First-principles data

Calculations on Ta substituting for Po in Cs2PoI6 (Fm-3m) (1 in 4) with DFT-HSE06 (remark: doubtful: the k-points may have missed a band edge, or a crossing of bands) yield a theoretical widest gap near the Fermi level of 1.392 eV and a theoretical gap between filled and empty levels of 1.392 eV.
With r2SCANh, we obtain for the point defect Al_Ga (site 1 of 3) in rhombohedral Ga₇Te₁₀ (#155) (1 in 14) a theoretical widest gap near the Fermi level of 1.702 eV and a theoretical gap between filled and empty levels of 1.702 eV.
Calculations on the point defect Sb_Ag in monoclinic AgCNO (#11) (1 in 8) with rVV10 yield a theoretical widest gap near the Fermi level of 1.109 eV and a theoretical gap between filled and empty levels of 0.180 eV.
Calculations on orthorhombic AgCs₂S₄V (#70) with GAM yield a theoretical widest gap near the Fermi level of 1.436 eV and a theoretical gap between filled and empty levels of 1.436 eV.
Calculations on the point defect V_S⁰ in orthorhombic CdMgSTe (#25) (32-atom cell) with DSH yield a theoretical widest gap near the Fermi level of 2.708 eV and a theoretical gap between filled and empty levels of 2.708 eV.
With TM, we obtain for monoclinic AlAs₇Ga₅In (#8) a theoretical widest gap near the Fermi level of 0.763 eV and a theoretical gap between filled and empty levels of 0.763 eV.
With DFT-HSE06, we obtain for the point defect Sn_Ta in orthorhombic KNaO₆Ta₂ (#38) (1 in 6) (remark: doubtful: the k-mesh, or the interpolation on it, may be too coarse) a theoretical widest gap near the Fermi level of 3.117 eV, a net spin moment of the cell of 1 μB and a largest spin moment on one atom of 0.082 μB.
Calculations on La substituting for Sc in YScO3 (Pnma) (25% La) with DFT-HSE06 yield a theoretical widest gap near the Fermi level of 5.764 eV and a theoretical gap between filled and empty levels of 5.764 eV. In the lab, YScO3 (phase not stated) shows a band gap of 5.8 eV (film, co-sputtered on Ge).